First-principles data

Formula, Space group, System, Functional, Average displacement of first-nearest-neighbor atoms away from the defect site [Å], Displacement d_max of the most displaced host atom [Å]
Pd6CaAs4, No. 187, "neutral missing Pd atom (11-fold site), supercell size: 33 atoms", DFT (r2SCAN), -0.025, 0.120
GaInCdO4, No. 8, "neutral missing In atom (6-fold site), supercell size: 28 atoms", DFT (r2SCAN), 0.153, 0.273
IrPt6Pd, P4/mmm, "neutral Pd vacancy, 32-atom cell", DFT (r2SCAN), -0.059, 0.078
Bi2Ca3Sb, No. 162, "neutral missing Bi atom, supercell size: 36 atoms", DFT (r2SCAN), 0.084, 0.155
ScZn2BiO6, R3, "neutral Sc-on-Zn antisite (site 1 of 2), 40-atom cell", DFT (r2SCAN), -0.038, 0.200
NiYP, No. 194, "neutral P on the Ni site, supercell size: 36 atoms", DFT (r2SCAN), 0.202, 0.204
NbCo7, Fm-3m, "neutral Co vacancy (next to 12 Co), 32-atom cell", DFT (PBEsol), -0.029, 0.029
Zn4Ba4N, No. 139, "neutral missing N atom, supercell size: 36 atoms", DFT (r2SCAN), -0.098, 0.098
Sn2TaSSe5, No. 156, "neutral missing Se atom (site 4 of 5), supercell size: 36 atoms", r²SCAN+D3(BJ), -0.010, 0.628
GaNi4La2Si3, No. 115, "neutral missing Si atom (4-fold site), supercell size: 30 atoms", DFT (r2SCAN), 0.149, 0.160
CdPb2STe2, No. 164, "neutral Pb on the Te site, supercell size: 24 atoms", DFT (r2SCAN), 0.038, 0.168
Cd7S3SeTe3, No. 160, "neutral missing Cd atom (site 7 of 7), supercell size: 42 atoms", DFT (r2SCAN), 0.082, 0.175
Rh2YAs2, No. 129, "neutral missing Rh atom (5-fold site), supercell size: 30 atoms", DFT (r2SCAN), -0.108, 0.136
Bi2Pd4Sr3Sb2, No. 164, "neutral missing Pd atom (3-fold site), supercell size: 44 atoms", DFT (PBEsol), 0.090, 0.091
CdCs3Cl5, No. 140, "neutral missing Cs atom (10-fold site), supercell size: 36 atoms", DFT (r2SCAN), 0.254, 0.423
BaB6 (barium boride), No. 221, "neutral missing B atom, supercell size: 28 atoms", DFT (PBEsol), 0.083, 0.139